Computed values

r2SCAN gives a Ga atom (bonded to 4 O; 3.99 Å from the defect) at an O vacancy (charge 0; the missing O was bonded to 2 In and 2 Zn; nearest metals Zn at 1.7 Å, In at 1.9 Å, In at 2.1 Å, Zn at 2.6 Å and Zn at 3.2 Å) in a-InGaZnO4 model prepared by cooling at 270 K/ps (remark: such values missed their lab check; a learned potential made the glass) a ⁷¹Ga quadrupole coupling constant (C_Q) of 14.1 MHz and a quadrupolar asymmetry of 0.45.